{"formula": "RuSi", "sg": "No. 221", "case": "He at a vacancy trap on the Ru sublattice, He next to 8 Si and 6 Ru", "xc": "RPBE on rescaled r2SCAN geometries", "remark": "not checked against measurements", "vacancy trapping energy of interstitial helium neglecting zero-point energy (positive when trapping is favorable) [eV]": 4.24, "Eb(He–vacancy) for interstitial He (positive = bound, incl. r²SCAN ZPE) [eV]": 4.25}
{"formula": "ZrSi2", "sg": "No. 63", "case": "He at a vacancy trap on the Si sublattice, the lowest of the inequivalent Si sites, He next to 4 Zr and 6 Si", "xc": "PBEsol on rescaled r2SCAN geometries", "remark": "not checked against measurements", "vacancy trapping energy of interstitial helium neglecting zero-point energy (positive when trapping is favorable) [eV]": 1.73, "Eb(He–vacancy) for interstitial He (positive = bound, incl. r²SCAN ZPE) [eV]": 1.79}